## ring cleavage of surface-bound cyclo[C(CH$_{2}$CH$_{3}$)(O)CHCHCHCH] to give the open-chain species CH$_{3}$CH$_{2}$C(O)CHCHCHCH* on Mo(110)
rev-vdW-DF2 results
transition-state C–C bond length for the bond being broken: 1.99 Å
modulus of the imaginary harmonic frequency of the transition structure on a rigid slab: 325 cm^-1
net Bader charge on the adsorbate in the activated complex: -1.81 e
ZPE(TS) − ZPE(reactant state): -0.09 eV

## breakdown of CCHCHCHCCHCHC* into CCHCHCHC* and CHCHC* on an Rh(111) surface carrying a preadsorbed I layer of 3.0 atoms per nm², 1.01 nm² cell
rev-vdW-DF2 results
transition-state C–C bond length for the bond being broken: 1.98 Å
modulus of the imaginary harmonic frequency of the transition structure on a rigid slab: 377 cm^-1
net Bader charge on the adsorbate in the activated complex: -0.88 e
ZPE(TS) − ZPE(reactant state): -0.08 eV

## the reaction cyclo[CCCH2CHCCCHCH2]* → CCHCH2CCCH2CHC* on Ir(211)
rev-vdW-DF2 results
transition-state C–C bond length for the bond being broken: 1.97 Å
modulus of the imaginary harmonic frequency of the transition structure on a rigid slab: 590 cm^-1
net Bader charge on the adsorbate in the activated complex: -0.82 e
ZPE(TS) − ZPE(reactant state): -0.07 eV

## surface reaction CH$_{3}$C(CH)(O)C(CH)CH$_{2}$_ads → CH$_{3}$C(O)C(CH)CH$_{2}$_ads + CH_ads over Ru(10$\bar{1}$1)
rev-vdW-DF2 results
transition-state C–C bond length for the bond being broken: 1.91 Å
modulus of the imaginary harmonic frequency of the transition structure on a rigid slab: 494 cm^-1
net Bader charge on the adsorbate in the activated complex: -1.41 e
ZPE(TS) − ZPE(reactant state): -0.08 eV